{"formula": "AlBN2", "sg": "Pmma", "xc": "rev-vdW-DF2", "first-shell N bond distance (max.) [Å]": 1.544}
{"formula": "Hf6ZrTaN8", "sg": "Fmm2", "xc": "PBEsol", "first-shell N bond distance (max.) [Å]": 2.271}
{"formula": "Sc3In2N5", "sg": "Immm", "case": "at 20 GPa", "xc": "LDA", "first-shell N bond distance (max.) [Å]": 2.241, "volume strain ε_V [%]": -7.644}
{"formula": "CrW3C2N2", "sg": "Fmm2", "xc": "PBEsol", "first-shell N bond distance (max.) [Å]": 2.196}
{"formula": "In2NSb", "sg": "Cm", "case": "-1.2% uniaxial strain along [100]", "xc": "PBEsol", "first-shell N bond distance (max.) [Å]": 2.259, "average transverse strain [%]": 0.377}
{"formula": "Nb8C5N", "sg": "Cmmm", "case": "-1.5% biaxial strain in the (010) plane", "xc": "LDA", "first-shell N bond distance (max.) [Å]": 2.150, "ε_zz (z normal to the (010) plane) [%]": 0.846}
{"formula": "GeSi2N4", "sg": "Pm", "case": "+2.4% biaxial strain in the (001) plane", "xc": "PBEsol", "first-shell N bond distance (max.) [Å]": 1.853, "ε_zz (z normal to the (001) plane) [%]": -1.903}
{"formula": "KNaH4N2", "sg": "Pm", "case": "at 3 GPa", "xc": "r2SCAN", "first-shell N bond distance (max.) [Å]": 1.023, "volume strain ε_V [%]": -15.03}